| Formula | Symmetry | Case | Method | Remark | Result |
|---|---|---|---|---|---|
| Nb3Ir4Zn intermetallic | P4/mmm | (110)-oriented surface, 6.1 Å thick layer | HSE06 | - | density of electronic states g(E) within roughly 0.2 eV on either side of the Fermi level 0.716 states/eV per atom |
| CaZn2Sn2 intermetallic | I4/mmm | - | r²SCAN | - | density of electronic states g(E) within roughly 0.2 eV on either side of the Fermi level 0.198 states/eV per atom |
| zirconium tantalum carbide Zr4TaC4 | I4/m | (100)-oriented surface, 14.5 Å thick layer | PBEsol | - | density of electronic states g(E) within roughly 0.2 eV on either side of the Fermi level 0.486 states/eV per atom |
| Ru2PtCuAl2 intermetallic | P4/mmm | - | vdW-DF-cx | - | density of electronic states g(E) within roughly 0.2 eV on either side of the Fermi level 0.930 states/eV per atom |
| Ti2CoZn | P4/mmm | (110) surface, 6.3 Å film | SOGGA | - | density of electronic states g(E) within roughly 0.2 eV on either side of the Fermi level 1.034 states/eV per atom; spin polarisation in the vicinity of the Fermi level 15.09 %; maximum local spin moment 0.949 μB |
| MgIn2 intermetallic | C2/c | (001)-oriented surface, 20.6 Å thick layer | PBEsol | - | density of electronic states g(E) within roughly 0.2 eV on either side of the Fermi level 0.388 states/eV per atom |
| CaY4Rh5 | P4/mmm | (101) surface, 10.0 Å film | optB88-vdW | - | density of electronic states g(E) within roughly 0.2 eV on either side of the Fermi level 0.577 states/eV per atom |
| tin selenide Sn3Se4 | C2/m | - | PBEsol | - | density of electronic states g(E) within roughly 0.2 eV on either side of the Fermi level 0.387 states/eV per atom |
| MgAg2Cu intermetallic | I-4m2 | (100)-oriented surface, 9.8 Å thick layer | HSE06 | - | density of electronic states g(E) within roughly 0.2 eV on either side of the Fermi level 0.306 states/eV per atom |
| LaPdSi | P63/mmc | - | HSE06 | - | density of electronic states g(E) within roughly 0.2 eV on either side of the Fermi level 0.554 states/eV per atom |
| Ag6ZnGa5 intermetallic | C2/m | (010)-oriented surface, 4.4 Å thick layer | HSE06 | doubtful | density of electronic states g(E) within roughly 0.2 eV on either side of the Fermi level 0.499 states/eV per atom |
| tantalum chromium germanide TaCrGe | P-62m | - | r²SCAN | - | density of electronic states g(E) within roughly 0.2 eV on either side of the Fermi level 0.562 states/eV per atom; isotropic shear modulus μ (Hill approximation) 110.1 GPa; Young's modulus E in the Hill approximation 283.9 GPa; C11 352.8 GPa; C12 162.2 GPa; C13 169.7 GPa |
| Y3IrAu2In3 intermetallic | P-62m | (10-10)-oriented surface, 13.2 Å thick layer | LDA (VWN) | - | density of electronic states g(E) within roughly 0.2 eV on either side of the Fermi level 0.818 states/eV per atom |
| vanadium cobalt nickel silicide VCo2NiSi5 | P3m1 | (11-20)-oriented surface, 5.6 Å thick layer | r2SCAN+rVV10 | doubtful: the cells may differ in a second way, such as a distortion that only some of them made, so their differences needn't come from the stated change | density of electronic states g(E) within roughly 0.2 eV on either side of the Fermi level 0.588 states/eV per atom |
| hafnium zirconium titanium nitride Hf3Zr2Ti2N7 | C2/m | (100)-oriented surface, 9.8 Å thick layer | r²SCAN | - | density of electronic states g(E) within roughly 0.2 eV on either side of the Fermi level 0.380 states/eV per atom |
| strontium arsenide SrAs | P-6m2 | - | optB88-vdW | doubtful | density of electronic states g(E) within roughly 0.2 eV on either side of the Fermi level 0.043 states/eV per atom |